{"compound": "hexagonal Gd₃Rh₂Tl₃", "space_group": "P6̄2m", "method": "r2SCAN", "elongation of the equilibrium shape": 1.02, "flatness of the equilibrium shape": 1, "share of the equilibrium shape on its main form of face [%]": 52, "mean surface energy of the equilibrium shape [J/m²]": 0.94, "formation energy of a 5 nm particle [eV per atom]": -0.402, "sphericity of the equilibrium shape": 0.95}
{"compound": "trigonal BaO₆Ta₂", "space_group": "P3̄1m", "system": "substitutional molybdenum impurity at the tantalum site (MoTa)", "method": "the study of a defect in HSE06 (with r2SCAN's lattice and size correction)", "defect's donor level by HSE06, below the conduction-band bottom [eV]": 3.04, "defect's acceptor level by HSE06, above the valence-band top [eV]": 4.39, "defect's deepest level by HSE06, from the nearer band edge [eV]": 2.93}
{"compound": "NaZn2GaTe4", "space_group": "I-42m", "method": "a fit to the RPA's screening (on r2SCAN's bands)", "inverse range of the screening [Å⁻¹]": 1.11}
{"compound": "pyrite IrO₂", "method": "r2SCAN", "shear modulus [GPa]": 159, "Young's modulus [GPa]": 410}
{"compound": "tetragonal AsOYZn(100) surface", "space_group": "P4/nmm", "system": "against: water", "method": "band alignment (HSE06, as a correction to r2SCAN+rVV10)", "margin for making hydrogen at pH 7 by HSE06 [eV]": 1.65, "margin for making oxygen at pH 7 by HSE06 [eV]": -1.04, "limiting margin for splitting neutral water by HSE06 [eV]": -1.04}
{"compound": "Sc2GeTe4", "space_group": "C2/m", "method": "HSE06", "calculated band gap [eV]": 0.7}
{"compound": "rhombohedral BrHf", "space_group": "R3̄m", "method": "r2SCAN", "density [g/cm³]": 8.53, "energy above competing phases [meV/atom]": -96, "cohesive energy [eV/atom]": 4.95, "states at Fermi level [per eV per atom]": 0.12}
{"compound": "triclinic P₁₆ReSb₁₆Sn₁₆Zn₁₅", "space_group": "P1", "method": "r2SCAN+rVV10", "formation energy [eV per atom]": -0.1}